Computed values

With rev-vdW-DF2, we obtain for a (010)-oriented La2PtSn2 surface (C2/m) (t_film = 9.3 Å) (remark: doubtful: it includes the strain energy of another functional's geometry) a surface energy of 1.20 J/m2.
With GGA-PBEsol, we obtain for the V_Sr^0 defect in Sr2Cu4AsSb3 (P-4m2) (30-atom supercell, referenced to the pure elements) a formation energy of 3.41 eV.
With vdW-DF3-opt1, we obtain for SiCN2 (Pmn21) (remark: doubtful: it includes the strain energy of another functional's geometry) a ΔH_f of -0.16 eV atom⁻¹.
Calculations on SnGe3SeTe3 (R3m) with sX-LDA yield a calculated maximum bandgap in the neighbourhood of the Fermi energy of 0.451 eV and a calculated occupied-unoccupied gap of 0.451 eV.
Calculations on Sr3Pt4Zn4 (I-43m) with r2SCAN+SOC yield a density of electronic states g(E) within roughly 0.4 eV on either side of the Fermi level of 0.360 states/eV per atom.
Calculations on YNi2Ga (P63/mmc) with WC yield a density of electronic states g(E) within roughly 0.4 eV on either side of the Fermi level of 0.612 states/eV per atom.
With GGA-PBEsol, we obtain for the Ta_Hf defect (4-fold site) in Hf2Ti6C5 (Cm) (on 1 of 4 sublattice sites) a density of electronic states g(E) within roughly 0.4 eV on either side of the Fermi level of 0.462 states/eV per atom.
Calculations on Mn substituting for Sb in famatinite Cu3SbS4 (I-42m) (1 in 4) with PBEsol+DMFT yield a largest screened d-shell local moment in the paramagnetic phase of 3.942 μB and an instantaneous d-shell moment (maximum over sites) of 4.076 μB.